Compound, System, Functional, Remark, Segregation energy from a substitutional site in bulk Cu (negative if bound) [eV]
V in the symmetric tilt Σ3(112)/[1-10] GB of fcc Cu, "solute replacing Cu at the GB plane, 0.63 nm² of boundary per solute atom", r2SCAN, this method missed its lab check, 0.03